- layered hexagonal (held flat) BeO, stress-free: r2SCAN+rVV10 ECN(Be) 3.0, mean Be bond length 1.550 Å, ECN(O) 3.0, mean O bond length 1.550 Å
- cell of 16 CaO formula units in the NaCl structure with 1 Be substituting for Ca, SG R3m, σij = 0: r2SCAN+rVV10 (remark: not checked against measurements) effective co-ordination number of beryllium 3, maximum atomic displacement of Be relative to its ideal position 1.04 Å, maximum atomic displacement of O relative to its ideal position 0.34 Å